Calculated properties

With DFT-r2SCAN, we obtain for HfPd5 (Cmmm) an electrons per atom (filled shells, Hf 5d) of 2.6, a band centre from the Fermi level (filled shells, Hf 5d) of -3.32 eV, an electrons per atom (filled shells, Pd 4d) of 9.3 and a band centre from the Fermi level (filled shells, Pd 4d) of -2.90 eV. With DFT-r2SCAN, we obtain for ordered Mg0.5Zn0.5Al (Pnma) an electrons per atom (filled shells, Zn 3d) of 9.9, a band centre from the Fermi level (filled shells, Zn 3d) of -8.25 eV, an electrons per atom (filled shells, Al 3p) of 2.8 and a band centre from the Fermi level (filled shells, Al 3p) of -3.75 eV. With DFT-r2SCAN, we obtain for Ti3Nb2C4 (C2/m) an electrons per atom (filled shells, Ti 3d) of 2.8, a band centre from the Fermi level (filled shells, Ti 3d) of -3.00 eV, an electrons per atom (filled shells, Nb 4d) of 4.0, an electrons per atom (filled shells, C 2p) of 3.3 and a band centre from the Fermi level (filled shells, C 2p) of -3.73 eV. Calculations on Na2AmCl6 (P4_2/mnm) with r2SCAN+rVV10 yield an electrons per atom (filled shells, Am 6d) of 2.1, an electrons per atom (filled shells, Am 5f) of 6.0, a band centre from the valence band top (filled shells, Am 5f) of -1.22 eV, an electrons per atom (filled shells, Cl 3p) of 5.4 and a band centre from the valence band top (filled shells, Cl 3p) of -1.56 eV. Calculations on SnGe2TeSe2 (Cmc2_1) with r2SCAN+rVV10 yield an electrons per atom (filled shells, Te 5s) of 1.7, a band centre from the valence band top (filled shells, Te 5s) of -11.80 eV, an electrons per atom (filled shells, Te 5p) of 4.2, a band centre from the valence band top (filled shells, Te 5p) of -3.45 eV, an electrons per atom (filled shells, Se 4p) of 4.4 and a band centre from the valence band top (filled shells, Se 4p) of -3.60 eV. With DFT-r2SCAN, we obtain for Mn6CoNi (P4/mmm) an electrons per atom (filled shells, Mn 3d) of 5.7, a band centre from the Fermi level (filled shells, Mn 3d) of -3.35 eV, an electrons per atom (filled shells, Co 3d) of 7.9, a band centre from the Fermi level (filled shells, Co 3d) of -2.23 eV, an electrons per atom (filled shells, Ni 3d) of 8.9 and a band centre from the Fermi level (filled shells, Ni 3d) of -2.38 eV. With r2SCAN+rVV10, we obtain for CsHgRhCl6 (P312) an electrons per atom (filled shells, Cl 3p) of 5.5 and a band centre from the valence band top (filled shells, Cl 3p) of -2.34 eV. Calculations on YSb2 (C2/m) with r2SCAN+rVV10 yield an electrons per atom (filled shells, Y 4d) of 2.1, a band centre from the Fermi level (filled shells, Y 4d) of -2.44 eV, an electrons per atom (filled shells, Sb 5s) of 1.6, a band centre from the Fermi level (filled shells, Sb 5s) of -9.21 eV, an electrons per atom (filled shells, Sb 5p) of 3.5 and a band centre from the Fermi level (filled shells, Sb 5p) of -2.62 eV. With DFT-r2SCAN, we obtain for Ni5PdGa2 (Pbam) an electrons per atom (filled shells, Ni 3d) of 8.8, a band centre from the Fermi level (filled shells, Ni 3d) of -1.86 eV, an electrons per atom (filled shells, Pd 4d) of 9.3, a band centre from the Fermi level (filled shells, Pd 4d) of -3.74 eV, an electrons per atom (filled shells, Ga 4s) of 1.3 and a band centre from the Fermi level (filled shells, Ga 4s) of -7.28 eV. Calculations on Y6CuAl2 (P4_2/mnm) with DFT-r2SCAN yield an electrons per atom (filled shells, Y 4d) of 2.1, a band centre from the Fermi level (filled shells, Y 4d) of -1.39 eV, an electrons per atom (filled shells, Cu 3d) of 9.7, a band centre from the Fermi level (filled shells, Cu 3d) of -3.21 eV, an electrons per atom (filled shells, Al 3p) of 2.5 and a band centre from the Fermi level (filled shells, Al 3p) of -1.73 eV. Calculations on C12H9N5PtS2 (P-1) with r2SCAN+rVV10 yield an electrons per atom (filled shells, H 1s) of 0.6, a band centre from the valence band top (filled shells, H 1s) of -6.45 eV, an electrons per atom (filled shells, S 3p) of 4.2 and a band centre from the valence band top (filled shells, S 3p) of -3.23 eV. With DFT-r2SCAN, we obtain for Mg4Ir7Sb6 (Im-3m) an electrons per atom (filled shells, Ir 5d) of 8.3, a band centre from the Fermi level (filled shells, Ir 5d) of -3.16 eV, an electrons per atom (filled shells, Sb 5s) of 1.6, a band centre from the Fermi level (filled shells, Sb 5s) of -10.96 eV, an electrons per atom (filled shells, Sb 5p) of 3.6 and a band centre from the Fermi level (filled shells, Sb 5p) of -4.88 eV. With r2SCAN+rVV10, we obtain for Ta2PdTe5 (Cmcm) an electrons per atom (filled shells, Pd 4d) of 9.2, a band centre from the Fermi level (filled shells, Pd 4d) of -3.78 eV, an electrons per atom (filled shells, Ta 5d) of 4.0, a band centre from the Fermi level (filled shells, Ta 5d) of -2.97 eV, an electrons per atom (filled shells, Te 5s) of 1.8 and a band centre from the Fermi level (filled shells, Te 5s) of -11.58 eV. Calculations on Ca3TaAs3O (Pnma) with DFT-r2SCAN yield an electrons per atom (filled shells, O 2p) of 5.1 and a band centre from the valence band top (filled shells, O 2p) of -4.91 eV. With r2SCAN+rVV10, we obtain for BiIrI6 (C2) an electrons per atom (filled shells, Bi 6s) of 2.0, a band centre from the valence band top (filled shells, Bi 6s) of -10.55 eV, an electrons per atom (filled shells, Bi 6p) of 2.3, an electrons per atom (filled shells, Ir 5d) of 7.8, a band centre from the valence band top (filled shells, Ir 5d) of -2.29 eV and an electrons per atom (filled shells, I 5p) of 5.2. Calculations on ZrPt7Ge2 (I4/mmm) with DFT-r2SCAN yield an electrons per atom (filled shells, Zr 4d) of 2.9, a band centre from the Fermi level (filled shells, Zr 4d) of -3.93 eV, an electrons per atom (filled shells, Pt 5d) of 9.0, a band centre from the Fermi level (filled shells, Pt 5d) of -3.78 eV, an electrons per atom (filled shells, Ge 4s) of 1.4 and a band centre from the Fermi level (filled shells, Ge 4s) of -10.19 eV. Calculations on La6RuGe2 (P-62m) with DFT-r2SCAN yield an electrons per atom (filled shells, Ge 4s) of 1.4, a band centre from the Fermi level (filled shells, Ge 4s) of -8.04 eV, an electrons per atom (filled shells, Ge 4p) of 2.9 and a band centre from the Fermi level (filled shells, Ge 4p) of -1.89 eV. With DFT-r2SCAN, we obtain for La7Ge3 (P63mc) an electrons per atom (filled shells, La 5d) of 2.1, a band centre from the Fermi level (filled shells, La 5d) of -1.44 eV, an electrons per atom (filled shells, La 4f) of 0.1, a band centre from the Fermi level (filled shells, La 4f) of -1.14 eV, an electrons per atom (filled shells, Ge 4s) of 1.4 and a band centre from the Fermi level (filled shells, Ge 4s) of -7.91 eV. Calculations on ZnIn8Sn2 (C2/m) with DFT-r2SCAN yield an electrons per atom (filled shells, Zn 3d) of 10, a band centre from the Fermi level (filled shells, Zn 3d) of -7.54 eV, an electrons per atom (filled shells, In 5s) of 1.4, a band centre from the Fermi level (filled shells, In 5s) of -4.58 eV, an electrons per atom (filled shells, In 5p) of 1.8 and a band centre from the Fermi level (filled shells, In 5p) of -3.65 eV. With DFT-r2SCAN, we obtain for Mn2Pt3Zn (P4/mmm) an electrons per atom (filled shells, Mn 3d) of 5.5, a band centre from the Fermi level (filled shells, Mn 3d) of -3.54 eV, an electrons per atom (filled shells, Pt 5d) of 9.2, a band centre from the Fermi level (filled shells, Pt 5d) of -3.75 eV, an electrons per atom (filled shells, Zn 3d) of 10 and a band centre from the Fermi level (filled shells, Zn 3d) of -7.62 eV. With DFT-r2SCAN, we obtain for GdRhZn (Pnma) an electrons per atom (filled shells, Zn 3d) of 9.9 and a band centre from the Fermi level (filled shells, Zn 3d) of -7.24 eV. With r2SCAN+rVV10, we obtain for K4NaCuO2Se (P4/mmm) an electrons per atom (filled shells, K 3p) of 6.0, a band centre from the valence band top (filled shells, K 3p) of -13.86 eV, an electrons per atom (filled shells, Cu 3d) of 9.5, a band centre from the valence band top (filled shells, Cu 3d) of -1.86 eV, an electrons per atom (filled shells, O 2p) of 5.3 and a band centre from the valence band top (filled shells, O 2p) of -2.23 eV. With DFT-r2SCAN, we obtain for Ni6GaGe (Fm-3m) an electrons per atom (filled shells, Ge 4s) of 1.5, a band centre from the Fermi level (filled shells, Ge 4s) of -9.73 eV, an electrons per atom (filled shells, Ge 4p) of 3.0 and a band centre from the Fermi level (filled shells, Ge 4p) of -4.97 eV. Calculations on Li2CaRuF8 (Cmmm) with DFT-r2SCAN yield an electrons per atom (filled shells, Ru 4d) of 5.6, a band centre from the valence band top (filled shells, Ru 4d) of -3.71 eV, an electrons per atom (filled shells, F 2p) of 5.7 and a band centre from the valence band top (filled shells, F 2p) of -4.07 eV. Calculations on AgSnTeSe (R-3m) with r2SCAN+rVV10 yield an electrons per atom (filled shells, Ag 4d) of 9.8, a band centre from the Fermi level (filled shells, Ag 4d) of -4.31 eV, an electrons per atom (filled shells, Sn 5s) of 1.7, a band centre from the Fermi level (filled shells, Sn 5s) of -6.53 eV, an electrons per atom (filled shells, Sn 5p) of 2.0 and an electrons per atom (filled shells, Te 5s) of 1.8. Calculations on SeICl (P1) with r2SCAN+rVV10 yield an electrons per atom (filled shells, Se 4p) of 3.8, an electrons per atom (filled shells, I 5p) of 4.9, a band centre from the valence band top (filled shells, I 5p) of -2.09 eV, an electrons per atom (filled shells, Cl 3p) of 5.3 and a band centre from the valence band top (filled shells, Cl 3p) of -2.84 eV. Calculations on Gd3ZrO (Pm-3m) with DFT-r2SCAN yield an electrons per atom (filled shells, O 2p) of 4.8 and a band centre from the Fermi level (filled shells, O 2p) of -5.49 eV. Calculations on Cs3ScSb2 (Ibam) with r2SCAN+rVV10 yield an electrons per atom (filled shells, Cs 5p) of 6.0, a band centre from the valence band top (filled shells, Cs 5p) of -9.84 eV, an electrons per atom (filled shells, Sc 3d) of 1.6, a band centre from the valence band top (filled shells, Sc 3d) of -1.07 eV, an electrons per atom (filled shells, Sb 5s) of 1.7 and a band centre from the valence band top (filled shells, Sb 5s) of -7.90 eV. With DFT-r2SCAN, we obtain for Cs2TlSbF6 (R3) an electrons per atom (filled shells, Sb 5s) of 1.6, a band centre from the valence band top (filled shells, Sb 5s) of -5.76 eV, an electrons per atom (filled shells, Sb 5p) of 1.2, a band centre from the valence band top (filled shells, Sb 5p) of -4.57 eV, an electrons per atom (filled shells, F 2p) of 5.7 and a band centre from the valence band top (filled shells, F 2p) of -3.54 eV. With DFT-r2SCAN, we obtain for RbK2PdF5 (P4/mbm) an electrons per atom (filled shells, Rb 4p) of 6.0, a band centre from the valence band top (filled shells, Rb 4p) of -8.84 eV, an electrons per atom (filled shells, K 3p) of 6.0, a band centre from the valence band top (filled shells, K 3p) of -10.89 eV, an electrons per atom (filled shells, Pd 4d) of 8.4 and a band centre from the valence band top (filled shells, Pd 4d) of -1.15 eV. With DFT-r2SCAN, we obtain for CaLaMg2In2 (P-3m1) an electrons per atom (filled shells, In 5p) of 3.2 and a band centre from the Fermi level (filled shells, In 5p) of -1.49 eV. With DFT-r2SCAN, we obtain for IrCu5 (C2/m) an electrons per atom (filled shells, Ir 5d) of 8.2, a band centre from the Fermi level (filled shells, Ir 5d) of -3.18 eV, an electrons per atom (filled shells, Cu 3d) of 9.8 and a band centre from the Fermi level (filled shells, Cu 3d) of -2.98 eV.